First-principles data

compound & symmetry & method & result \\
\hline
Sr3SnN & #221 & r2SCAN+rVV10 & highest mode slope 7.6 cm-1/GPa; highest mode Gruneisen parameter 1.48; least Gruneisen parameter of modes from 50 cm-1 0.0; bulk modulus 47 GPa \\
Sc2Fe3Si & #194 & PBEsol & plasma energy (carriers by spin, each) 1.4 eV; states at Fermi level (carriers by spin, each) 0.24 per eV per atom; electron phonon coupling lambda (carriers by spin, each) 0.24; transport electron phonon coupling (carriers by spin, each) 0.23 \\